First-principles data

Formula	Case	Theory	Remark	Result
free-standing SnO2 in the rutile structure (P42/mnm, (101) slab, thickness = 6 cation layers)	with 1 × (O added as a peroxide) on each face per 27 Å² cell	r²SCAN+rVV10	not checked against measurements	eff. coordination no., cation layer 1 from the surface, avg. of both faces 5.1; eff. coordination no., cation layer 2 from the surface, avg. of both faces 6.0; eff. coordination no., cation layer 3 from the surface, avg. of both faces 6.0
one Nb atom on free-standing graphene with a single C vacancy	where it lands	r²SCAN+rVV10	this method missed its lab check	vertical distance from the sheet midplane 1.48 Å
bare Al(111)	surface Al atom (bonded to 6 Al, and to N of the adsorbate; 0.6 Å above the adsorbate-free surface's top heavy atom) beside the adsorbed product of the step Hf(NMe2)4 → Hf(NMe2)3* + NMe2*, coverage 0.91 per nm²	RPBE ΔSCF on r²SCAN+rVV10 geometries	its lab check passed, but had no case like this; the product may have lower forms	Al 2p3/2 binding energy (referenced to the Fermi level, calibrated to one measured line) 72.81 eV; Al 2p3/2 CLS relative to the substrate component 0.16 eV
the gas-phase ion-pair formation e⁻ + Si(NMe2)2(OMe) → Si(NMe2)(OMe)⁺ + NMe2⁻ + e⁻	-	PBE0-D3(BJ)//ωB97X-D3(BJ)	not checked against measurements	thermochemical threshold E_th(0 K) 9.42 eV
amorphous HfO2 with 6.7 OH per nm²	reaction SiMe3(NEt2) → SiMe3* + NEt2* (SiMe3(NEt2) = (diethylamino)trimethylsilane), 1.19 nm² cell	r²SCAN+rVV10	not checked against measurements; a product has no bond to the surface, and might desorb; one patch of a glass that a learned potential made	reaction energy before product desorption, relative to the separated reactants -0.62 eV
surface reaction Al(CH3)F_ads → Al(CH3)_ads + F_ads on single-crystal Rh(211)	-	rev-vdW-DF2	this method missed its lab check	activation energy from the adsorbed reactant 0.72 eV
monoclinic (P21/c) HfO2 with N on 3.12% of the anion sites and compensating vacancies on 1.56% of the O sites	clamped to the polar phase's (111) plane at 0% biaxial strain, in its own lowest orientation, Hf32O61N2 cell	LDA	not checked against measurements; the monoclinic phase is strongly distorted	pseudocubic lattice parameter, shortest axis 5.018 Å; intermediate pseudocubic lattice parameter 5.120 Å; long-axis lattice parameter of the pseudocubic cell 5.323 Å
a-GaZnO (Ga:Zn = 1:5)	Ga atom (neighbours O at 1.82, 1.85, 1.90 and 1.92 Å; nearest metal Zn at 2.82 Å; 4.59 Å from the defect) at an O vacancy holding one H (charge 0; as H on metal; the missing O was bonded to 4 Zn; nearest metals Zn at 1.9 Å, Zn at 1.9 Å, Zn at 1.9 Å, Zn at 2.7 Å and Zn at 2.9 Å)	HSE06 on r²SCAN geometries	a learned potential made the glass; it may ionize in a larger cell; this form is never the stable one in HSE06	s contribution to the local spin moment in the PAW sphere 0.002 electrons; on-site p spin magnetisation within the PAW radius 0.002 electrons; d-orbital spin population in the atom's PAW sphere 0.000 electrons
clean cubic TaN(100) in a distorted geometry	C atom (in C2H3O; bonded to O and C, and to Ta of the surface) of reacted acetic acid (split into C2H3O (on Ta) and OH (on Ta)), coverage 0.65 per nm²	r²SCAN ΔSCF on r²SCAN+rVV10 geometries	not checked against measurements; the thin slab distorts; the surface is metastable, as it has a lower form; the slab is probably too thin, so it may be 0.4 eV off; other products may be lower	chemical shift of the carbon 1s binding energy relative to C with 2 O and one C as neighbours in AcOH vapour after adding the work function of the surface without adsorbate -7.56 eV; initial-state part of the C 1s XPS chemical shift relative to carbon with 2 O and one C as bonded neighbors in AcOH vapor (work function of the surface before adsorption added) -2.17 eV; final-state effect on the carbon 1s core-level shift from carbon bonded to 2 O and another C in an isolated AcOH molecule after vacuum-level alignment with the adsorbate-free surface's work function -5.39 eV
OH-terminated amorphous SiO2 (4.1 OH nm⁻²)	C atom (in a molecule with no bond to the surface; bonded to 3 F and C; one of 2 alike) of intact adsorbed hexafluoroacetylacetone (enol), coverage 0.69 per nm²	r²SCAN on r²SCAN+rVV10 geometries	one small patch, and a learned potential made the glass; the surface is metastable, as it has a lower form	Bader atomic charge q(C) in the electronic ground state 1.91 e; Bader charge of C with the core hole (hole charge included) 0.89 e; gain in QTAIM electron population of the adsorbate due to the core hole (exaggerates the charge transfer) 0.04; spread of initial-state C 1s binding-energy shifts over like sites (maximum minus minimum) 0.22 eV
gaseous Fe(CO)3	-	r²SCAN-D4//PBE0-D3(BJ)	-	E_BS − E_T (broken-symmetry singlet vs triplet) 41.5 kJ/mol
S on the Co site at the coincidence interface between CoAl(110) and Si-terminated 3C-SiC(111)	one solute atom per 0.90 nm², matched at 8:11 surface cells, rotated by 12.4°, SiC strained by 3.1% and -3.3%	r²SCAN	not checked against measurements; an idealized interface, with no sites tried inside the SiC; the host has moments that may be an artifact; the interface was relaxed in a higher electronic state; includes a transfer of charge that parted faces wouldn't have	impurity segregation energy to the cleaved SiC face from substitutional solution in bulk CoAl (negative favours segregation) -4.91 eV